Relaxed structures from a DFT study of Ni on Si's site in SiC (F-43m); 3C polytype

They can include metastable forms, forms that only their symmetry keeps from distorting, and reference structures, such as a clean host or a free molecule. Many lattices were held, and may come from another functional. Learned potentials proposed many of the starting structures, and made any amorphous part.

A supercell with the defect (108 C, 1 Ni and 107 Si atoms, net moment 2 μB), relaxed in HSE06:
216
Lattice="0 13.0701 0 -13.0701 0 0 0 0 13.0701" pbc="T T T"
Si -4.354 -0.001 0.002
Si -6.535 2.178 0.001
Si -2.174 2.183 0.032
Si -13.069 4.361 0.001
Si -8.709 4.361 -0.001
Si -4.356 4.357 0.006
Si -10.891 6.537 0
Si -6.535 6.535 0.001
Si -2.179 6.536 0.001
Si -8.713 8.714 0
Si -4.361 8.709 0.001
Si -0.002 8.713 -0.001
Si -6.536 10.893 0
Si -2.18 10.882 0.003
Ni -13.056 13.051 0.015
C -7.626 1.089 1.088
C -3.269 1.089 1.096
C -11.962 1.161 1.115
C -9.794 3.278 1.088
C -5.446 3.267 1.091
C -1.09 3.28 1.098
C -11.98 5.448 1.09
C -7.622 5.448 1.09
C -3.269 5.448 1.092
C -9.802 7.625 1.089
C -5.45 7.622 1.09
C -1.09 7.624 1.09
C -11.984 9.802 1.089
C -7.626 9.804 1.089
C -3.278 9.792 1.09
C -1.147 11.94 1.129
C -9.809 11.983 1.085
C -5.445 11.981 1.09
Si -6.536 0 2.178
Si -8.715 2.181 2.175
Si -4.359 2.179 2.183
Si -0.006 2.191 2.188
Si -10.891 4.359 2.179
Si -6.536 4.357 2.179
Si -2.181 4.364 2.185
Si -8.713 6.536 2.179
Si -4.359 6.536 2.18
Si -0.001 6.537 2.179
Si -10.894 8.714 2.177
Si -6.537 8.714 2.179
Si -2.182 8.712 2.179
Si -8.717 10.894 2.176
Si -4.357 10.89 2.18
Si -0.004 10.889 2.178
Si -10.905 13.068 2.17
Si -2.181 13.068 2.186
C -9.807 1.093 3.264
C -5.448 1.089 3.269
C -1.092 1.093 3.272
C -11.982 3.28 3.278
C -7.624 3.268 3.268
C -3.269 3.269 3.27
C -9.802 5.448 3.268
C -5.447 5.446 3.269
C -1.09 5.45 3.271
C -11.981 7.625 3.268
C -7.625 7.625 3.268
C -3.27 7.623 3.27
C -9.805 9.804 3.266
C -5.448 9.802 3.268
C -1.093 9.796 3.274
C -11.986 11.981 3.266
C -7.626 11.981 3.266
C -3.277 11.981 3.278
Si -8.716 -0.001 4.354
Si -4.361 0 4.361
Si -0.002 0.002 4.356
Si -10.894 2.182 4.356
Si -6.536 2.179 4.357
Si -2.18 2.179 4.36
Si -8.713 4.358 4.357
Si -4.358 4.357 4.359
Si -0.001 4.362 4.362
Si -10.891 6.536 4.357
Si -6.536 6.536 4.357
Si -2.18 6.536 4.359
Si -8.714 8.715 4.355
Si -4.359 8.713 4.358
Si 0 8.712 4.359
Si -10.894 10.893 4.355
Si -6.537 10.892 4.356
Si -2.182 10.891 4.358
C -11.981 1.09 5.445
C -7.624 1.09 5.445
C -3.269 1.09 5.448
C -9.801 3.268 5.446
C -5.445 3.267 5.448
C -1.09 3.269 5.448
C -11.98 5.449 5.448
C -7.623 5.446 5.447
C -3.268 5.445 5.449
C -9.802 7.625 5.445
C -5.447 7.624 5.447
C -1.09 7.622 5.449
C -11.981 9.803 5.445
C -7.625 9.803 5.445
C -3.269 9.801 5.447
C -9.804 11.981 5.444
C -5.449 11.981 5.448
C -1.09 11.981 5.446
Si -10.891 0.001 6.534
Si -6.535 -0.001 6.535
Si -2.178 0 6.535
Si -8.712 2.179 6.534
Si -4.355 2.178 6.537
Si 0.001 2.179 6.534
Si -10.89 4.358 6.534
Si -6.534 4.357 6.536
Si -2.178 4.356 6.537
Si -8.712 6.536 6.534
Si -4.357 6.534 6.536
Si 0.001 6.535 6.535
Si -10.891 8.714 6.533
Si -6.536 8.713 6.535
Si -2.18 8.712 6.535
Si -8.713 10.892 6.534
Si -4.358 10.891 6.535
Si 0 10.892 6.534
C -9.8 1.09 7.621
C -5.443 1.089 7.627
C -1.088 1.088 7.624
C -11.979 3.269 7.622
C -7.622 3.267 7.625
C -3.265 3.265 7.628
C -9.8 5.446 7.623
C -5.445 5.444 7.626
C -1.089 5.445 7.625
C -11.98 7.622 7.62
C -7.623 7.624 7.624
C -3.268 7.622 7.625
C -9.801 9.802 7.622
C -5.446 9.801 7.625
C -1.09 9.8 7.622
C -11.98 11.981 7.623
C -7.622 11.981 7.622
C -3.268 11.979 7.624
Si -13.068 -0.001 8.712
Si -8.709 0.001 8.709
Si -10.886 2.181 8.708
Si -6.533 2.178 8.715
Si -2.172 2.176 8.716
Si -13.064 4.359 8.711
Si -8.71 4.357 8.712
Si -4.354 4.355 8.716
Si -10.889 6.537 8.711
Si -6.534 6.534 8.713
Si -2.178 6.533 8.714
Si -8.712 8.714 8.712
Si -4.357 8.712 8.713
Si 0 8.708 8.708
Si -10.89 10.89 8.712
Si -6.535 10.891 8.713
Si -2.179 10.887 8.709
Si -4.354 13.065 8.716
C -11.974 1.092 9.795
C -7.622 1.09 9.802
C -3.258 1.087 9.811
C -9.8 3.27 9.801
C -5.441 3.265 9.806
C -1.085 3.268 9.803
C -11.978 5.449 9.8
C -7.621 5.445 9.803
C -3.266 5.443 9.805
C -9.8 7.624 9.801
C -5.445 7.623 9.803
C -1.09 7.622 9.801
C -11.981 9.79 9.79
C -7.623 9.802 9.802
C -3.268 9.801 9.802
C -9.793 11.982 9.792
C -5.445 11.979 9.804
C -1.087 11.973 9.796
Si -10.888 0.001 10.885
Si -6.535 0 10.893
Si -13.038 2.187 10.887
Si -8.712 2.179 10.891
Si -4.353 2.174 10.898
Si -10.885 4.365 10.888
Si -6.533 4.355 10.892
Si -2.173 4.356 10.895
Si -8.711 6.536 10.89
Si -4.356 6.533 10.892
Si 0.001 6.536 10.891
Si -10.892 8.712 10.888
Si -6.535 8.713 10.891
Si -2.179 8.71 10.891
Si -8.714 10.893 10.889
Si -4.358 10.888 10.892
Si -0.001 10.879 10.883
Si -2.17 13.04 10.896
C -11.952 11.945 11.914
C -9.803 1.093 11.978
C -5.444 1.088 11.983
C -1.105 1.132 11.953
C -11.973 3.281 11.978
C -7.622 3.268 11.98
C -3.262 3.265 11.984
C -9.799 5.45 11.98
C -5.444 5.444 11.981
C -1.088 5.447 11.982
C -11.981 7.624 11.98
C -7.623 7.624 11.98
C -3.269 7.622 11.981
C -9.801 9.801 11.977
C -5.448 9.801 11.981
C -1.092 9.797 11.978
C -7.625 11.982 11.981
C -3.268 11.974 11.984
Si -8.717 0.002 13.068
Si -10.888 2.189 13.064
Si -10.9 10.893 13.068
